Simulation summary

MgCdSi2As4 (#82) by r²SCAN+rVV10 (remark: without LO-TO splitting) → highest zone-center phonon 394 cm-1
Rb2LiRhBr6 (P-3m1) by r²SCAN+rVV10 (remark: without LO-TO splitting) → highest zone-center phonon 308 cm-1
Na3Li5Si2O8 (I41) by r2SCAN (remark: without LO-TO splitting) → highest zone-center phonon 988 cm-1
Rb3LuF6 (I4/mmm) by r²SCAN+rVV10 (remark: without LO-TO splitting) → highest zone-center phonon 528 cm-1